Simulation summary

Within SevenNet-0 (machine-learned potential), FeCo2PtN in P4/mmm ((001) biaxial strain, ε = -2%) is found to have an energy relative to the unstrained cell of 10.55 meV/atom and a mean in-plane stress, positive in tension of -8.358 GPa. Within SevenNet-0 (machine-learned potential), VCu2Ge in I4/mmm (uniaxial strain ε = -1% along [110]) is found to have an energy relative to the unstrained cell of 0.878 meV/atom and a uniaxial stress, positive in tension of -2.186 GPa.